Simulation summary

[DFT-PBEsol] orthorhombic AgCNS (Pnnm), Sn substituting for Ag, 1 in 8: substitution energy = 1.14 eV
[hybrid DFT (HSE06)] InNbO4 (P2/c), (010) surface, 17.4 Å film: computed band gap = 4.85 eV
[HSE06+D3] NaAgTeI6 (R3): volume = 38.3 Å³/atom
[DFT (r2SCAN)] Al2 Ge2 Yb1 (No. 164), neutral Al_Yb center, supercell of 30 atoms (remark: doubtful): density of states within about 0.4 eV of the Fermi level = 2.273 states/eV per atom
[hybrid DFT (HSE06)] F4 K2 Pd1 (No. 12), (110)-oriented surface, film 5.0 angstroms in thickness: computed smallest direct gap = 4.302 eV
[DFT (r2SCAN)] Rh1 Ta1 (No. 10), (001)-oriented surface, film 11.3 angstroms in thickness: mean distance to the nearest neighbour = 2.651 Å, distance between the film's outermost nuclei = 9.206 Å, shortest distance between two atoms = 2.628 Å
[DFT-PBEsol] Al2 Cu1 Ni3 (No. 123), (110)-oriented surface, film 6.1 angstroms in thickness: work function = 4.97 eV
[r2SCAN+rVV10] S3 Sn1 Sr2 (No. 15), (001)-oriented surface, film 15.9 angstroms in thickness: computed band gap = 2.17 eV